{"compound": "Zn3HgS4", "space_group": "P3m1", "system": "shear strain of +2.25% between the [1-100] and [11-20] directions", "method": "HSE06@PBE", "calculated band gap [eV]": 1.69}
{"compound": "CdS5", "space_group": "Pmn21", "method": "PBE+D3(BJ)", "calculated band gap [eV]": 0.95}